formula  space group  case  theory  contact hyperfine field at Fe [T]
LaFe4Al8  P1  element: Fe  r2SCAN, contact part  11.4